Simulation summary

| Compound | Space group | System | Method | Result |
|---|---|---|---|---|
| Ti3VO8 | #115 | -0.8% [001] uniaxial strain | DFT-PBE | lattice parameter a 3.796 Å; cell length c 9.554 Å; mass density 3.891 g/cm³; mean nearest-neighbor separation 1.939 Å; distance from titanium to the closest atom in its first coordination shell 1.942 Å; maximum first-shell Ti–neighbour separation r_max 2.020 Å |
| ordered In0.5Al0.5P | #115 | +1.6% [001] uniaxial strain | DFT-PBEsol | lattice parameter a 3.986 Å; cell length c 5.755 Å; mass density 3.699 g/cm³; mean nearest-neighbor separation 2.424 Å; distance from aluminum to the closest atom in its first coordination shell 2.388 Å; maximum first-shell Al–neighbour separation r_max 2.388 Å |